Computed values

## near-interface Ge dangling bond with three Ge back-bonds at GeO2/Ge(001), located in Ge, interface 2 at a distance of 1.5 Å
r2SCAN results
remark: one site in one model; shallow levels aren't counted
thermodynamically stable charge state across the entire band gap of Ge: -1 e